ωB97X-D3(BJ) gives the reactant complex of the gas-phase reaction HfCp2Cl2 + SiH3NHSiH3 → Hf(N(SiH3)2)CpCl2 + CpH (singlet; second reactant: a molecular model of an imide bridge; surface modeled: silicon nitride) an entropy difference ΔS vs. free reactants (298 K, 1 bar) of -175.9 J/(mol K) and a net charge of the first reactant fragment from Hirshfeld population analysis of 0.12 e.